Task: estimate the HSE06 result for a cobalt atom occupying a lanthanum lattice site in A-La2O3 (charge +1, spin 5/2, about C3v symmetry, nucleus: Co with 4 O at 1.79 to 1.84 Å, part of the defect and with the most spin) (remark: transition-metal guests' couplings missed their lab check; the orbital term is left out, and may be large).
Answer: ⁵⁹Co principal A value of smallest magnitude -141 MHz, ⁵⁹Co principal hyperfine coupling constant (second largest in magnitude) -141 MHz, largest-magnitude principal value of the ⁵⁹Co hyperfine tensor -149 MHz and ⁵⁹Co isotropic HFC constant (core-electron contribution) -161 MHz